* hydroxylated m-HfO₂(001) surface with 7.6 nm⁻² of bridging OH, reaction O-AlMeCl* + H2O → O-AlCl(OH)* + CH4 (co-reactant's ligand exchange; following O-H* + AlMe2Cl → O-AlMeCl* + CH4; the grafted Al is bonded to two O and one OH of the surface), cell area 1.06 nm²: r2SCAN+rVV10 (remark: this method missed its lab check on barriers; the barrier may be largely the molecule's release from another site) activation barrier (from the adsorbed state) 1.06 eV, transition-state energy (relative to the separated reactants) -0.10 eV, reverse barrier (from the adsorbed products) 1.79 eV
* a-In–Ga–Zn–O with cation ratio In:Ga:Zn = 2:3:1, In atom (bonded to 5 O; 3.33 Å from the defect) at an O vacancy holding one H (charge -1; as H on metal; the missing O was bonded to 2 In and 2 Ga; nearest metals Ga at 1.8 Å, In at 2.4 Å, Ga at 2.5 Å, In at 3.1 Å and In at 3.3 Å): LAK on r2SCAN geometries (remark: such values missed their lab check, which had only other elements; a learned potential made the glass; it may ionize in a larger cell; metals trap two of the electrons, and in HSE06 such forms are almost never as stable as charge +1) quadrupole coupling C_Q of ¹¹⁵In -257 MHz
* reaction Hf(CH3O)(MeCp)2(NH)* + H* → Hf(MeCp)2(NH)* + CH3OH* on Hf/N-terminated HfN(100): r2SCAN+rVV10//rev-vdW-DF2 (remark: this method puts whole depositions too far uphill; an adsorbate's ring lies on the surface, and has nearly left its metal) reaction energy (each species adsorbed separately) 1.36 eV
* O-deficient site (V_O) with added H close to the a-HfO₂/a-Al₂O₃ interface, distance from interface 1 into the amorphous Al₂O₃: 0.1 Å: HISS (remark: one site in one model; the defect moves or rebonds away from this site; a lower structure may be missing; the passivant doesn't stay bonded at the defect; its depth differs with its charge; not checked against measurements) binding energy (positive if bound) relative to a free H atom (Fermi level at mid-gap of amorphous HfO2) 2.68 eV
* borophosphosilicate glass (Si₂₈B₆P₄O₇₅, B:P:Si = 3:2:14), reaction Si-O + HCl → Si-Cl + H-O of one molecule with one Si-O bond, site selected as typical, Si–O distance 1.61 Å, first shell of 4 O for the attacked Si and 2 Si for the leaving O, Si–O–Si = 147°: transition-state theory on r2SCAN+rVV10 (remark: not checked against measurements; the glass is a bond-switching model; the highest of 2 saddles; rough, as the saddle's unstable mode wasn't resolved; no tunnelling or back reaction) log10 of the prefactor in s⁻¹ (including the zero-point term, 900 °C) 11.5
* surface reaction (CH₃)₂NNH₂_ads → CH₃N(CH₃)NH_ads + H_ads on single-crystal Pt(111): optB88-vdW//rev-vdW-DF2 (remark: not checked against measurements) reaction energy (each species adsorbed separately) 0.12 eV
* C2 adsorbed on Ru/Si-terminated CsCl-type RuSi(110) precovered with 12.3 Si per nm², 0.97 nm² cell: optB88-vdW//rev-vdW-DF2 (remark: the same calculation in rev-vdW-DF2 missed its lab check on clean surfaces; the surface itself rearranges) formation energy (against CH4(g) and H2(g)) 3.88 eV, change in adsorption energy from the clean surface (positive if weaker) -0.35 eV
* amorphous InGaZnO₄ surface with 6.9 OH groups per nm², band of the symmetric Zn-O stretch of O bonded to Al and two Zn (mixed with the Zn-O stretch of OH bonded to two Zn; In-O stretch of OH bonded to Al and In; one mode per cell) at the reacting site after the step O-AlCl2* + H2O → O-AlCl(OH)* + HCl (earlier: AlCl3 monomer binds at O-H and loses Cl as HCl), 1.2 nm² surface cell: r2SCAN+rVV10 (remark: not checked against measurements; one small patch, and a learned potential made the glass; noisy force constants; the product may have lower forms; less sure, as it couples to atoms that were held) infrared intensity (per cell, field normal to the surface) 37 km/mol